compound	theory	Cu-N separation at the saddle point for the dissociating bond [Å]	imaginary frequency of the transition state (magnitude, rigid slab) [cm⁻¹]	net Bader charge on the adsorbate in the activated complex [e]	zero-point energy contribution to the forward activation barrier [eV]
reaction Cu(CH3N(CH3)CH2CH(CH2)O)* → Cu* + CH3N(CH3)CH2CH(CH2)O* on Al-terminated θ-CuAl2(001)	rev-vdW-DF2	2.87	21	-2.78	-0.02
loss of the CH3CH(CH3)NC(CH3)NC(CH3)CH3 ligand from Cu(CH3CH(CH3)NC(CH3)NC(CH3)CH3)* to the Cu(111) surface, leaving Cu*	rev-vdW-DF2	2.67	28	-0.57	-0.06